With PBEsol, we obtain for Ag1 Cu4 [C2/m] an electronic DOS in a window of about ±0.4 eV centered on the Fermi energy of 0.283 states/eV per atom.
With r2SCAN+D3(BJ), we obtain for a phosphorus-on-selenium substitution (P_Se) (site 1 of 3) in S7 Se3 Sn4 Zr1 [P3m1] (1 out of 9) (remark: doubtful: the moment doesn't fit the electron count, so bands are partly filled on this k-mesh) a M_tot per cell of 0.750 μB and a largest local spin magnetic moment μ_spin of 0.221 μB.